Simulation summary

Q: What does DFT (LDA) give for w-GaN:B with B at 16.7% of cation sites ((0001) film at +1% biaxial strain, one quasi-random Ga40B8N48 cell, single domain) (remark: not checked against measurements; linear only in small strains)?
A: The e31 piezoelectric coefficient is -0.24 C/m2, the e15 piezoelectric coefficient is -0.14 C/m2 and the effective thin-film piezoelectric coefficient e31,f is -0.37 C/m2.

Task: estimate the r2SCAN+rVV10 result for Li/Ta co-substituted wurtzite AlN with cation-site fractions of 16.7% Li and 16.7% Ta (stress-free, one quasi-random Al32Li8Ta8N48 cell, single domain) (remark: not checked against measurements).
Answer: e31 piezoelectric coefficient -0.51 C/m2, e15 piezoelectric coefficient -0.11 C/m2 and effective thin-film piezoelectric coefficient e31,f -2.79 C/m2